trigonal CsLa3Hf4Sb2Te2O24 (space group P-3); DFT-HSE06; theoretical energy gap: 4.9 eV
rhombohedral Ba4PbO6 (space group R-3c); DFT-HSE06; theoretical energy gap: 3.3 eV
hexagonal BaLa3SbTe3 (space group P6_3mc); r2SCAN+rVV10; theoretical energy gap: 0.0 eV
hexagonal Zn2Mo3O8 (space group P6_3mc); DFT-HSE06; theoretical energy gap: 2.9 eV; vs experimental value: band gap 1.9 eV
Se5S (space group C2); DFT-HSE06; theoretical energy gap: 1.8 eV
Cu2Cd2Zn2GeS7 (space group Imm2); DD-r2SCANH with spin-orbit coupling; theoretical energy gap: 0.7 eV
tetragonal Y3Pt5Se (space group P4/nmm); DFT-r2SCAN; theoretical energy gap: 0.0 eV
orthorhombic ordered CdTe0.75Se0.25 (space group Pmm2); DFT-HSE06; theoretical energy gap: 1.4 eV